Simulation summary

formula & space group & method & remark & result \\
\hline
B$_{3}$As$_{2}$Sb & P-4m2, No. 115 & DFT (r2SCAN) & without LO-TO splitting & ω$_{max}$(Γ) 699 1/cm \\
ScGe$_{2}$SbSe$_{5}$ & P3m1, No. 156 & optB88-vdW & - & atomic volume 26.6 Å³ per atom \\